Ca2Pd4Ge3Si (C222) by BEEF-vdW → DOS within ~0.4 eV of EF 0.466 states/eV per atom
Y₄RhNi (001) (C2/c, no. 15), 10.1 Å thick layer by r2SCAN+rVV10 → calculated electronic band gap 0.00 eV
Ir3Rh (P63/mmc), (0001) surface, 11.0 Å film by r²SCAN → average distance from each atom to its closest neighbor 2.692 Å, vertical distance between the film's topmost and bottommost nuclei 8.837 Å, minimum nearest-neighbour distance 2.687 Å
NbAuAl (110) (I4mm, no. 107), 8.4 Å thick layer by r2SCAN+SOC → work function 4.26 eV
InGeGaTe3 (P3m1), neutral Te interstitial, 24-atom cell, from the pure elements by MS0 (remark: doubtful: it includes the strain energy of another functional's geometry) → formation energy 2.56 eV
In₆Ga₂As₅Sb₃ (Pm, no. 6), Sn_{As} (site 3 of 5), 1 out of 10 by GGA-PBEsol → calculated gap between the highest occupied and lowest unoccupied levels 0.000 eV
magnesium sulfide (Pmmn, no. 59), neutral Sᵢ, S-rich limit, 72-atom supercell by LDA (remark: doubtful: it includes the strain energy of another functional's geometry) → formation energy 0.23 eV
RhAl₃ (11-20) (P6₃/mmc, no. 194), 6.4 Å thick layer by MS0 (remark: doubtful) → work function 4.53 eV
TaRuCu₃Pt (R3m, no. 160) by HSE06 (remark: doubtful: it includes the strain energy of another functional's geometry) → ΔH_mix relative to TaRuCu₄ (F-43m) and TaRuPt₄ (F-43m) -33.63 meV/atom
Hf3ZrMn2 (P4/mmm), neutral Hf vacancy (4-fold site), 24-atom cell, from the pure elements by GGA-PBEsol → formation energy 3.35 eV
SrIn5 (Cmmm) by HISS → DOS within ~0.2 eV of EF 0.323 states/eV per atom
KFeMo₂O₈ (P-3, no. 147), neutral Fe_{Mo}, 36-atom supercell, referenced to the pure elements by r2SCAN+rVV10 → formation energy 5.48 eV
delta-chromium, Ti_{Cr} (14-fold site), 1 out of 32 by r2SCAN-L → ΔE_sub 0.26 eV
Hf₃S₄SeTe (Cm, no. 8), Bi_{Se}, 1 out of 4 by HSE06+D3(BJ) → calculated gap between the highest occupied and lowest unoccupied levels 0.000 eV
Rh₃Ga (100) (I4/mmm, no. 139), 5.7 Å thick layer by GGA-PBEsol → DOS within ~0.2 eV of EF 1.212 states/eV per atom
Ta₃V₃FeIr (R3, no. 146) by GGA-PBEsol → B0 243 GPa
Hf₅TaRu₆ (Immm, no. 71), neutral Hf_{Ru} (next to 6 Hf, 6 Ru and 2 Ta), simulation box of 24 atoms by r²SCAN → average outward relaxation of the first-neighbor shell around the defect 0.035 Å, largest displacement magnitude among host-lattice atoms 0.055 Å
AgZn₂AlSe₄ (100) (I-42m, no. 121), 14.4 Å thick layer by vdW-DF-cx → EA 4.66 eV
Sr₄SnO₆ (R-3c, no. 167), Ge_{Sn}, 1 out of 4 by r²SCAN → ΔE_sub 0.03 eV
Sc3Ir2Co (P-3m1) by MACE-MPA-0 (machine-learned potential) → lowest zone-centre optic mode frequency (negative when imaginary) 67.86 cm-1
CsC8 (P6/mmm), (10-10) surface, 17.2 Å film by rSCAN → calculated electronic band gap 0.00 eV; vs experiment: bulk CsC8 (phase not stated): band gap 0 eV (a metal, no gap)
Hf₂Se₃ (010) (P2₁/m, no. 11), 3.7 Å thick layer by HSE06 (remark: doubtful: it includes the strain energy of another functional's geometry) → surface energy per unit area 0.56 J/m2
Zr3TaSe8 (C2/m), sheet, 2 layers by HSE06+D3(BJ) → work function 5.09 eV
Sb₂AsS₂ (C2/m, no. 12), Pd_{S} (3-fold site), 1 out of 12 by r2SCANh+SOC → calculated largest energy gap near the Fermi level 0.639 eV, calculated gap between the highest occupied and lowest unoccupied levels 0.639 eV